First-principles data

Task: estimate the DFT (r2SCAN) result for monoclinic BaN₃Cl [P2₁/m].
Answer: calculated widest gap near the Fermi level 4.526 eV and calculated gap between filled and empty levels 4.526 eV

Task: estimate the MGGAC result for a neutral V_Sb center in rhombohedral RbK₂SbBr₆ [R3] (40-atom cell).
Answer: net spin moment of the cell 2.97 μB and largest spin moment on one atom 0.377 μB

Task: estimate the r²SCAN+SOC result for a neutral V_Ir center (site 1 of 2) in monoclinic Ir [C2/m] (27-atom cell).
Answer: density of states within about 0.4 eV of the Fermi level 1.034 states/eV per atom

Q: What does DFT (r2SCAN) give for the (110) surface plane of triclinic FeN₄ [P-1] (7.1 Å film)?
A: The density of states within about 0.2 eV of the Fermi level is 0.254 states/eV per atom, the spin polarisation near the Fermi level is 58.66 % and the largest spin moment on one atom is 2.782 μB.

Q: What does hybrid DFT (HSE06) give for a Nb_Ta center in C15 TaV₂ [Fd-3m] (1 in 8)?
A: The density of states within about 0.4 eV of the Fermi level is 1.086 states/eV per atom.

Q: What does hybrid DFT (HSE06) give for the (10-10) surface plane of trigonal MgRh₃In₂ [P-3m1] (3.9 Å film)?
A: The density of states within about 0.2 eV of the Fermi level is 0.541 states/eV per atom.

Q: What does DFT-PBEsol give for the (11-20) surface plane of hexagonal Ta₄AuSiC₂ [P-6m2] (4.8 Å film)?
A: The density of states within about 0.2 eV of the Fermi level is 0.499 states/eV per atom.

Q: What does DFT (LDA) give for a neutral Ti_Hf center in rhombohedral Hf₆TiN₇ [R-3] (28-atom cell)?
A: The density of states within about 0.4 eV of the Fermi level is 0.351 states/eV per atom.

Task: estimate the DFT (r2SCAN) result for the (101) surface plane of tetragonal FeIn₂Se₄ [I-42m] (15.4 Å film).
Answer: largest spin moment on one atom 3.436 μB

Task: estimate the r²SCAN+rVV10 result for a Ni_In center in a sheet of ordered In₀.₅Ga₀.₅Te (1 in 9) (remark: doubtful: it includes the strain energy of another functional's geometry).
Answer: substitution energy 1.86 eV

Q: What does DFT (r2SCAN) give for the (001) surface plane of monoclinic Ir₂Ni₈Zn [C2/m] (10.9 Å film)?
A: The work function is 4.68 eV.

Task: estimate the PBEsol+DMFT result for cubic Mo₃Co [Pm-3n].
Answer: largest lasting moment of a d shell in the paramagnet 0.567 μB, largest instantaneous moment of a d shell 1.768 μB and mass enhancement of the quasiparticles 1.459